DFT results

formula & symmetry & system & theory & E$_{form}$ [eV] \\
\hline
MgHfPt$_{14}$ & P4/mmm, #123 & neutral platinum vacancy (site 4 of 5), 32-atom supercell, referenced to the pure elements & DFT-PBEsol & 1.5 \\
BaMgAsH & P4/nmm, #129 & neutral interstitial hydrogen, 32-atom supercell, referenced to the pure elements & DFT-PBEsol & 1.1 \\